thortveitite-type Y₂Si₂O₇, migration of the Y vacancy, ion charge: 3, path: the easiest
functional: HSE06 on a learned potential's paths
activation barrier for hopping: 1.41 eV

InP, B migration by the interstitial mechanism, zinc-blende, charge +1
functional: RPA+ on HSE06's orbitals
migration energy Em for 3D transport: 0.93 eV

zinc-blende GaAs, interstitial Ru diffusion, charge state +2
functional: RPA+ on r²SCAN's orbitals
remark: At the highest saddle the closed shell isn't the lowest electronic state; If the spin changes on the way, to 2 unpaired electrons, the barrier in r2SCAN in the smaller cell could be as low as 1.29 eV; If the spin changes on the way, to 4 unpaired electrons, the barrier in r2SCAN in the smaller cell could be as low as 1.36 eV; r2SCAN's gap at that k-point is only 0.20 eV in one structure, and the RPA is unsure at small gaps
migration energy Em for 3D transport: 1.56 eV

zircon-type HfSiO₄, interstitial Cl diffusion, charge state +1
functional: DFT-r2SCAN
remark: The lowest form's or the saddle's largest moves, in the smaller cell and then in HSE06, add up to over 0.8 Å, so HSE06's value is less sure; this method missed its lab check
migration energy barrier in the [0 0 1] direction: 0.27 eV

zinc-blende BN in #216, interstitial H diffusion, charge state +1
functional: DFT-HSE06
migration barrier for 3D percolation: 0.37 eV

HfO2, O migration by the vacancy mechanism, monoclinic, charge +2
functional: CCSD(T) embedded in RPA+
remark: not checked against measurements
single-hop diffusion barrier at the second-shortest hop distance of 2.57 Å: 1.03 eV

diamond-cubic C in #227, interstitial Ti diffusion, charge state 0
functional: DFT-r2SCAN
migration barrier for 3D percolation: 1.57 eV

zinc-blende ZnS, interstitial Hf diffusion, charge state +2
functional: DFT-r2SCAN
remark: this method missed its lab check
migration energy Em for 3D transport: 0.76 eV